First-principles data

r²SCAN+rVV10 run on tetragonal CuGaSe2(110)/tetragonal MgSiAs2(110) junction finished: interfacial separation energy per unit area = 0.72 J/m^2, shortest cross-interface distance d_min = 2.24 angstrom, interface dipole = 0.20 eV
r²SCAN+rVV10 run on orthorhombic LaCrO3(110)/monoclinic Ta2O5(100) junction finished: work of separation (WoS) = 1.83 J/m^2, shortest film–substrate distance = 1.95 angstrom, interface dipole = -2.33 eV